Calculated properties

DFT-r2SCAN predicts that S on the Ge site (site 1 of 3) in GeSi in P3m1, trigonal (site fraction 1/12) (remark: doubtful: it includes the strain energy of another functional's geometry) has a substitution energy E_sub of 1.3 eV. MACE-MPA-0 (machine-learned potential) gives O on the N site in C₂HfN₂Nb₃ in P-6m2, hexagonal (site fraction 1/8) a substitution energy E_sub of -1.7 eV. DFT-PBE gives Sn on the As site in AsIn₂Sb in P-4m2, tetragonal (site fraction 1/8) (remark: doubtful) a substitution energy E_sub of 0.9 eV. DFT-r2SCAN predicts that K substituting for Rb in rock-salt RbH in Fm-3m (1 in 27) (remark: doubtful) has a substitution energy E_sub of 0.0 eV. PET-MAD-S 1.6 (machine-learned potential) gives Si on the Al site (site 2 of 4) in Al₄TaTi in Imma, orthorhombic (site fraction 1/16) a substitution energy E_sub of 0.1 eV. DFT-PBE predicts that Te on the Se site in a sheet of GeSe (site fraction 1/18) has a substitution energy E_sub of 0.4 eV. DFT-PBEsol gives In on the Zn site in H₄N₂SeZn in P2₁, monoclinic (site fraction 1/4) a substitution energy E_sub of 1.5 eV. DFT (LDA) predicts that S on the As site in Al₄AsP₃ in R3m, rhombohedral (site fraction 1/4) (remark: doubtful: it includes the strain energy of another functional's geometry) has a substitution energy E_sub of -0.4 eV. DFT-PBEsol predicts that B on the N site in MoN₂Ti in P-3m1, trigonal (site fraction 1/18) has a substitution energy E_sub of 3.1 eV. DFT-PBEsol gives B on the C site (next to 6 Ta) in Al₂C₂Ta₃Ti in P3m1, trigonal (site fraction 1/8) a substitution energy E_sub of 0.3 eV. DFT-PBEsol predicts that V substituting for Ti (site 1 of 2) in Zr2Ti3N5 in R-3m (1 in 12) has a substitution energy E_sub of 1.6 eV. SevenNet-0+D3(BJ) (machine-learned potential) gives Cl on the Se site (site 3 of 4) in Bi₃Sb₃Se₄Te₅ in P1, triclinic (site fraction 1/8) a substitution energy E_sub of -0.8 eV.